Within r²SCAN+rVV10, InLaS2 (space group R3m, no. 160) (remark: doubtful: it includes the strain energy of another functional's geometry) is found to have a formation energy of -1.65 eV per atom.

Within DFT-LDA, CdCu4Sc (space group F-43m, no. 216) is found to have a volume of 13.5 Å³ per atom.

GaAl2SrSi (space group I4mm, no. 107) was studied in r²SCAN+SOC, where its calculated band gap equals 0.00 eV.

AuSr2LiO4 (space group P4/mmm, no. 123) was studied in HSE03+SOC, where its calculated band gap equals 2.72 eV.